Q: What does N12 give for Be2HgZnTe4 (space group Pmm2)?
A: The bulk elastic modulus is 46 GPa.

Task: estimate the PBEsol result for VCu2Zn (space group P4/mmm).
Answer: bulk elastic modulus 160 GPa

Q: What does PET-OMat-S (machine-learned potential) give for CsVSe2 (space group C2/c)?
A: The bulk elastic modulus is 15 GPa.

Q: What does PBEsol give for InAl3Sb2As2 (space group Amm2)?
A: The bulk elastic modulus is 58 GPa.

Task: estimate the PET-MAD-S 1.6 (machine-learned potential) result for Hg7S5Te2 (space group R3m).
Answer: bulk elastic modulus 48 GPa

Q: What does PET-OMat-S (machine-learned potential) give for MgScCuAg3 (space group R3m)?
A: The bulk elastic modulus is 80 GPa.

Task: estimate the HSE06 result for ScCoC2 (space group Amm2).
Answer: bulk elastic modulus 197 GPa

Q: What does HSE06 give for Mo2Ru3Ni (space group P-6m2)?
A: The bulk elastic modulus is 259 GPa.

Q: What does PBEsol give for Sn5CdS6 (space group C2/m)?
A: The bulk elastic modulus is 59 GPa.

Task: estimate the PBEsol result for Hf3TiCN3 (space group P3m1).
Answer: bulk elastic modulus 265 GPa

Q: What does r2SCAN give for Ag2GaBSe4 (space group I-4)?
A: The bulk elastic modulus is 67 GPa.

Task: estimate the HSE06 result for Mg2LuAg (space group F-43m).
Answer: bulk elastic modulus 53 GPa

Q: What does PBEsol give for BaCa2LaCu (space group P4/mmm)?
A: The bulk elastic modulus is 24 GPa.

Q: What does HISS give for Pb2CaSbBr2Cl (space group P4/mmm)?
A: The bulk elastic modulus is 34 GPa.

Task: estimate the MACE-MPA-0+D3(BJ) (machine-learned potential) result for Al4SeS3Cl4 (space group P1).
Answer: bulk elastic modulus 17 GPa

Q: What does MACE-MPA-0 (machine-learned potential) give for ZrPtCuSn (space group F-43m)?
A: The bulk elastic modulus is 146 GPa.

Q: What does PET-OMat-S (machine-learned potential) give for Cu3Al2NiO6 (space group C2/m)?
A: The bulk elastic modulus is 155 GPa.

Q: What does MACE-MPA-0 (machine-learned potential) give for K2TlPO4 (space group Imm2)?
A: The bulk elastic modulus is 32 GPa.

Q: What does r2SCAN give for TiV2MoN4 (space group P3m1)?
A: The bulk elastic modulus is 334 GPa.

Task: estimate the r2SCAN result for Ca2AuSb (space group Fm-3m).
Answer: bulk elastic modulus 49 GPa

Task: estimate the PET-OMAD-S (machine-learned potential) result for Ta3Ag (space group Pm-3n).
Answer: bulk elastic modulus 186 GPa

Q: What does MACE-MPA-0 (machine-learned potential) give for SrGaTlS4 (space group P4/nbm)?
A: The bulk elastic modulus is 30 GPa.

Task: estimate the PBEsol result for TiRu4Al3 (space group P4/mmm).
Answer: bulk elastic modulus 225 GPa

Task: estimate the PBEsol result for Ga5As4Sb (space group R3m).
Answer: bulk elastic modulus 64 GPa